| Formula | System | Method | Remark | C_Q(¹⁷O) [MHz] |
|---|---|---|---|---|
| amorphous InGaZnO4 of low density (5.24 g/cm³) | O atom (bonded to 2 In, 1 Ga and 1 Zn at 1.89 to 2.21 Å), defect-free, quenched sample 1 | HSE06 on r²SCAN geometries | such values missed their lab check; a learned potential made the glass | 2.26 |